Formula	Space group	Case	Functional	Result
AlGaSb2(01-18) surface	No. 160	AlGaSb2 termination above AlGaSb2	r²SCAN+rVV10	mean surface energy 0.73 J/m²; mean tensile surface stress averaged over directions 0.5 N/m
Ti6Rh7Al16	Fm-3m	(110) surface, ending in TiAl2 (out of Ti2Al2) over 2 Al and, on the other side, ending in Ti (out of Ti2Al2) over Ti2Rh3Al8	r2SCAN	mean surface energy 1.87 J/m²; mean tensile surface stress averaged over directions 2.0 N/m
B2Co3Tm(11-20) surface	No. 191	TmCoB2 termination above 2 Co and, on the other side, 2 Co termination above TmCoB2	r2SCAN	mean surface energy 2.90 J/m²; mean tensile surface stress averaged over directions -1.9 N/m
HfPTi(11-20) surface	No. 189	Ti termination above 2 Hf and, on the other side, 2 Ti termination above 3 P	r2SCAN	mean surface energy 2.10 J/m²; mean tensile surface stress averaged over directions 2.1 N/m
GaMnTi2(101) surface	No. 123	Ti termination above Ga and, on the other side, Mn termination above Ti	r2SCAN	mean surface energy 2.44 J/m²; mean tensile surface stress averaged over directions 2.2 N/m
S12Sn5Ti3(001) surface	No. 6	S termination above Sn and, on the other side, S termination above Sn and S	r²SCAN+rVV10	mean surface energy 0.27 J/m²; mean tensile surface stress averaged over directions 0.2 N/m
Te3Tl2(100) surface	No. 15	Te termination above Tl and, on the other side, Tl termination above Te	r²SCAN+rVV10	mean surface energy 0.37 J/m²; mean tensile surface stress averaged over directions 0.3 N/m
pyrochlore Nd2O7Pt2(331) surface	-	O termination above 2 Pt (out of NdPt3), O and O and, on the other side, 2 O termination above NdPt (out of NdPt3) and 2 O	r2SCAN	mean surface energy 1.52 J/m²; mean tensile surface stress averaged over directions 1.5 N/m
IrO7Sm3(010) surface	No. 6	2 O termination above SmIr, 2 O, Sm2O3 and 2 O and, on the other side, Sm2O3 termination above 2 O	r2SCAN	mean surface energy 1.34 J/m²; mean tensile surface stress averaged over directions 0.8 N/m
RuPdAl2	P4/mmm	(100) surface, ending in 2 Al over RuPd and, on the other side, ending in RuPd over 2 Al	r2SCAN	mean surface energy 2.76 J/m²; mean tensile surface stress averaged over directions 1.7 N/m
Ca2O6ScTa(010) surface	No. 11	Ca2O2 termination above 2 O and, on the other side, 2 O termination above ScTa	r2SCAN	mean surface energy 1.30 J/m²; filled surface states above valence top 0.53 eV; mean tensile surface stress averaged over directions 0.7 N/m
HgMg3S4(100) surface	No. 215	Mg (out of MgHg) termination above 2 S and, on the other side, Hg (out of MgHg) termination above 2 S	r2SCAN	mean surface energy 0.68 J/m²; mean tensile surface stress averaged over directions -0.4 N/m